Simulation summary

At the LC-ωPBE level, Li2CdGeS3Se [Cm] shows a calculated band gap of 8.0 eV.
According to SOGGA, PdIn [Pm-3m] (+0.75% uniaxial strain along [111]) has a cell volume per atom of 17 Å3/atom.
According to SevenNet-0 (machine-learned potential), TiTa2VC3 [R3m] has a cell volume per atom of 12 Å3/atom.
According to PET-MAD-S 1.6 (machine-learned potential), tetragonal AgCdGeNaSe4 [I-4] (-0.5% uniaxial strain along [100]) has a lowest optical phonon frequency at Γ (imaginary shown as negative) of 29.23 cm^-1.
According to r²SCAN+SOC, monoclinic AsGa3PSb [Cm] has a ΔE_f of -0.3 eV per atom.
At the optB88-vdW level, Y3PdLi2 [P4/mmm] shows an average DOS within approximately ±0.4 eV of the Fermi level of 0.993 states/eV per atom.
According to DFT-HSE06, tetragonal Au3Ni [P4/mmm] (-3% biaxial strain in the (001) plane) has a calculated band gap of 0.0 eV.
At the DFT-PBEsol level, rhombohedral Sr4Te3 [R-3m] shows a VRH shear modulus G of 14.46 GPa, a Young's modulus (Voigt–Reuss–Hill average) of 36.87 GPa, a second-order elastic constant C11 of 45.49 GPa, a second-order elastic constant C12 of 17.83 GPa, a second-order elastic constant C13 of 17.70 GPa and a second-order elastic constant C33 of 48.50 GPa.
At the vdW-DF3-opt1 level, trigonal BiClS [P3m1] (on the lattice of BiSBr) shows a lowest optical phonon frequency at Γ (imaginary shown as negative) of 98.48 cm^-1.
At the DFT-PBEsol level, tetragonal CdK2O4Zr [I-4] (on the lattice of K2CdTiO4) shows a calculated minimum direct band gap of 3.226 eV.
According to DFT (LDA), trigonal CaPb2S3 [P-3m1] has a cell volume per atom of 24 Å3/atom.
According to DFT-r2SCAN, tetragonal Au2NiPdSb8 [I4/mmm] has a D_calc of 8.579 g/cc, a mean nearest-neighbour distance of 2.819 Å, a unit cell dimension a of 6.642 Å, a lattice constant c of 13.45 Å and an average distance from the Sb site to its 10 nearest neighbors of 3.157 Å.
At the PET-OMat-S (machine-learned potential) level, HgZnSeTe [P3m1] shows a bulk modulus B_0 of 40 GPa.
At the DFT-PBEsol level, trigonal C3NbTa4W [P3m1] shows a cell volume per atom of 13 Å3/atom.
At the DFT-PBEsol level, orthorhombic PtRu2Sc3 [Cmmm] shows a cell volume per atom of 16 Å3/atom.
At the DFT-PBEsol level, monoclinic Cu2GeMgSeTe3 [Cm] (on the lattice of MgCu2SiSeTe3) (remark: without LO-TO splitting) shows a highest optical phonon frequency at Γ of 282 cm^-1.
According to optB88-vdW, Hf2SnSe4Te2 [C2/m] has a ΔE_f of -0.8 eV per atom.
At the DFT-r2SCAN level, rhombohedral Cu3Se3TeV [R3m] (on the lattice of Cu3VS3Te) (remark: without LO-TO splitting) shows a highest optical phonon frequency at Γ of 353 cm^-1.
According to PET-OMat-S (machine-learned potential), tetragonal AuCuTi4 [P4/mmm] has a ΔE_f of -0.2 eV per atom.
According to PET-OMat-S (machine-learned potential), orthorhombic Mo6NbW3 [Amm2] has a bulk modulus B_0 of 256 GPa.
According to DFT-PBEsol, Ra2HgSeO6 [Fm-3m] has a bulk modulus B_0 of 111 GPa.
At the HSE03 level, trigonal Cd3O8Zn5 [P3m1] (on the lattice of Mg3Zn5O8) shows a calculated minimum direct band gap of 0.886 eV.
According to DFT-r2SCAN, tetragonal CoSi2WZr [I-4m2] (-1.5% biaxial strain in the (110) plane) has a lowest optical phonon frequency at Γ (imaginary shown as negative) of 122.7 cm^-1.
According to SevenNet-0 (machine-learned potential), tetragonal Al2SrTe4 [I422] has a cell volume per atom of 34 Å3/atom.